{"formula": "monoclinic calcium hafnium bismuth oxide (Ca2HfBiO6)", "sg": "No. 12", "xc": "r2SCAN", "mean bond length between the Ca site and its 12 nearest neighbours [angstrom]": 2.928}
{"formula": "Ca2UP2O10", "sg": "C2/m", "xc": "r2SCAN", "mean bond length between the Ca site and its 12 nearest neighbours [angstrom]": 2.777}